DFT results

Within transition-state theory on r²SCAN+rVV10 (no better than guessing on published processes), the initial uptake of bis(ethylcyclopentadienyl)ruthenium after the inhibitor butylamine (100 Pa; a full layer wherever it stays) on clean Ru(0001) vs. a-Si₃N₄ bearing 4.3 NH₂/nm² and 4.3 NH/nm² (partial pressure of the precursor: 10 Pa) (remark: this method missed its lab check on sticking probabilities; first steps on ideal surfaces, not a film's selectivity; one patch of a glass that a learned potential made; the slab has a lower form; this approach missed its lab check on selectivity; uptake on Ru(0001) is rough; uptake on Si3N4 is rough) is found to have a lg of the substrate-to-substrate uptake rate ratio, Ru(0001) divided by Si₃N₄, T = 150 °C of 19.8, a lg of the substrate-to-substrate uptake rate ratio, Ru(0001) divided by Si₃N₄, T = 250 °C of 15.2 and a lg of the substrate-to-substrate uptake rate ratio, Ru(0001) divided by Si₃N₄, T = 350 °C of 13.4.